First-principles data

[r2SCAN meta-GGA] L12 AuCu₃, Be substituting for Cu (BeCu), 1 of 24 replaced: ΔE_sub = 0.10 eV